| Compound | System | Method | Remark | Energy of the initial state relative to the neutral dangling bond alone, H2 in the gas and an electron at the conduction edge of GaAs [eV] | Energy of the final state relative to the neutral dangling bond alone, H2 in the gas and an electron at the conduction edge of GaAs [eV] |
|---|---|---|---|---|---|
| As dangling bond backed by two Ga and one As, near the Al$_2$O$_3$/As-terminated GaAs(001) interface | 1.2 Å into the GaAs from interface 1, the upper As-terminated (001) face of GaAs against Al2O3, total charge -1, reaction: As-H + H in a bond of the channel → bare As + H2 | HSE06 | one path at one site in one model; the bonds that change differ from those named; not checked against measurements | -1.19 | -1.10 |